* V2IrC2 (Cmcm): DFT-PBE volume per atom 10.2 Å3/atom